DFT results

[LDA] hafnium tantalum vanadium nitride HfTaV₄N₆ (P3m1): volume = 9.1 Å³/atom
[PBE+D3(BJ)] ordered W₀.₂₅Mo₀.₇₅S₂ (Pmm2), pressure: 4.5 GPa: volume = 16.2 Å³/atom
[GGA-PBE] rubidium titanium fluoride Rb₃TiF₇ (P4/mbm), [100] axis strained uniaxially by -0.5%: energy relative to the unstrained cell = 0.063 meV/atom, uniaxial stress, positive in tension = -0.088 GPa
[rev-vdW-DF2] Fe3CoTe4 (P-4m2), +3% biaxial strain in the (001) plane: density of states within about 0.2 eV of the Fermi level = 0.767 states/eV per atom, spin polarisation near the Fermi level = 11.79 %, largest spin moment on one atom = 2.097 μB, energy relative to the unstrained cell = 11.90 meV/atom, mean in-plane stress, positive in tension = 2.989 GPa
[HSEsol] strontium hafnium titanium oxide Sr₃HfTi₂O₉ (P4/mmm), pressure: 2.5 GPa: calculated band gap = 3.25 eV
[GGA-PBE] ordered Ga₀.₅Al₀.₅N (P4/mmm): calculated band gap = 1.15 eV
[PET-MAD-S 1.6 (machine-learned potential)] wurtzite aluminium phosphide (P6₃mc): volume = 20.6 Å³/atom
[r²SCAN] In2GaSb3 (Cc), +1% biaxial strain in the (010) plane, other dimensions held: calculated band gap = 0.00 eV